Calculated properties

Formula; Case; Functional; Remark; Arithmetic mean of the O-Nb ICOHP over added O atoms bonded to 4 Nb [eV]; Mean ICOBI per O–Nb bond, added O with 4 Nb neighbors
initially bare Nb(110), after adsorbing 26.1 O per nm²; 0.92 nm² cell; r2SCAN+rVV10; "a rebuilt layer, which a real surface needn't reach; from a provisional projection"; -3.27; 0.40